Simulation summary

compound & symmetry & system & theory & remark & shortest interatomic distance from Te in the bulk crystal (charge state +1) [Å] & Löwdin charge of Te in the bulk, charge state +1 [e] \\
\hline
GaAs & F-43m & Te on As's site at the As core of the Lomer edge dislocation, Burgers vector 1/2⟨110⟩, line along ⟨110⟩, glide plane (001), core structure: 5/7 ring, one defect per 16.0 Å of line & DFT (r2SCAN) & the crystal between the cell's cores is strongly sheared & 2.68 & 0.30 \\